DFT results

1. LaScSe2O2 in Aea2: MACE-MPA-0 (machine-learned potential) (remark: doubtful: the cell and its end members may not have kept one structure) energy of mixing from ScSeO and LaSeO in the Cmce structure 35.99 meV/atom